Crystal, Symmetry, System, Theory, Remark, Result
rock-salt AlN co-doped with 16.7 at.% Mg and 16.7 at.% Sn (cation basis), -, "relaxed lattice parameters and positions (zero stress), one Al32Mg8Sn8N48 SQS, no configurational averaging", r2SCAN meta-GGA, the same calculation in r2SCAN+rVV10 missed its lab check, energy above the wurtzite phase 324.9 meV per formula unit
a Si vacancy near the interface of Si2N2O on Si(001), -, "3.5 Å into the Si from interface 2, at a site bonded to 4 Si", HSE06 hybrid DFT, one site in one model, "net spin moment, q = -2 0.00 μB; smallest Si-Si interatomic distance across the vacant site (charge state -2) 2.57 angstrom"
RuSi, "Pm-3m, #221", "vacancy-mediated migration of Ag, substituting for Ru, as a complex with a vacant Ru site", PBEsol on r²SCAN geometries, not checked against measurements; an upper bound; activation energies built on it missed their lab check, "migration barrier in all three dimensions 3.75 eV; highest saddle-point energy for solute jumps, relative to the most stable solute–vacancy pair 1.79 eV"
gas-phase reaction SiCl4 + PH3 → PH2SiCl3 + HCl, -, -, PBE0-D3(BJ)//ωB97X-D3(BJ), the same calculation in ωB97M-V missed its lab check on activation energies, "ΔH‡ (298 K, singlet path, vs. separated reactants) 153.1 kJ/mol"
"half a monolayer of O in threefold-hollow sites on W(110), 2×1", -, "band of the symmetric C-H stretch of CH3 bonded to N (one mode per cell) at the reacting site after the step SiMe3(NMe2) → SiMe3* + NMe2*, 1.1 nm² surface cell", DFT (PBEsol), such values missed their lab check in r2SCAN+rVV10; the product may have lower forms, harmonic frequency 2902 cm^-1
"bare CoSi2(111), ending in a Si-Co-Si trilayer", -, "ordered monolayer of the phosphonic acid C4H11O3P (R-PO(OH)2 → RPO3H* + ½ H2, R = butyl), molecular coverage 3.28 nm⁻², 2 per periodic cell", optB88-vdW on rev-vdW-DF2 geometries, not checked against measurements; noisy by about 0.05 eV, bare-substrate work function 5.31 eV
Ga dangling bond with three N back-bonds plus an added O atom near the interface between Si3N4 and the polar faces of GaN, -, "0.6 Å deep in GaN, interface 1, Ga-face (0001) GaN/Si3N4", HISS, "one site in one model; the site was built around H, so may be tight; a lower structure may be missing; the passivant also bonds to other atoms; not checked against measurements", "binding energy relative to an isolated O atom (positive if bound) with the Fermi level at the valence band maximum of GaN 1.48 eV; BE w.r.t. free O atom (positive = bound, midgap E_F in GaN) 5.53 eV"
monoclinic HfO2, -, "C-for-O substitution next to a missing O atom, O sites with 4 Hf ligands, mean bond length 2.20 Å, and 3 Hf ligands, mean bond length 2.08 Å, net spin moment 0 μB when the charge is +2 and 1 μB when it is +1, metastable geometry at charge +2", DD-r²SCAN, one charge is never the lowest (negative U); a lower electronic state was found; such values missed their lab check, "E(q = +2, R_eq of q = +1) − E(q = +2, R_eq of q = +2) 1.51 eV; E(q = +1, R_eq of q = +2) − E(q = +1, R_eq of q = +1) 3.45 eV"
transition state for the gas-phase protolysis reaction SiH2ClF + HF → SiH2F2 + HCl, -, S = 0 pathway, ωB97X-D3(BJ), -, forming H–Cl bond length 1.78 angstrom; Mayer bond order between the bond-forming H and Cl atoms 0.27
"HfO2:Mg (Pca2₁, 6.25% cation-site substitution, 3.12% of O sites vacant for charge balance)", -, "(111)-oriented film, ε = -2% (biaxial), one Hf30Mg2O62 special quasirandom structure, monodomain, x1 along the long cell axis, x3 along P referenced to fluorite", r2SCAN meta-GGA, not checked against measurements, "effective d33 of a film clamped by its substrate, along the film normal -3.11 pm/V"
stepped Ta(110) surface with a single Pd adatom at a close-packed step, -, -, transition-state theory on RPBE with PBEsol's prefactor, "the same calculation in r2SCAN+rVV10 missed its lab check on barriers; the prefactor is assumed, and may be tenfold off", step-down rate per path via exchange with a step-edge atom at 25 °C 4.2e-08 s⁻¹; step-down rate per path via exchange with a step-edge atom at 100 °C 0.00036 s⁻¹; step-down rate per path via exchange with a step-edge atom at 250 °C 11 s⁻¹; step-down rate per path via exchange with a step-edge atom at 400 °C 3300 s⁻¹
rupture by HF in an aqueous medium of the silicon-silicon bond in the Si(OH)3-Si(SiH3)2GeH3 cluster used to model SiGe, -, "plus 3 explicit H2O, etchant conc. 1 M, proceeding associatively", ωB97M-V/SMD//B3LYP-D4, this method missed its lab check; the change with temperature is unreliable, "Δ‡G at 80 °C (greatest increase from the reactants or any preceding local minimum) 60.1 kJ/mol; log10 k (Eyring, per bond, k in s⁻¹, 80 °C, 1 M etchant) 4.0"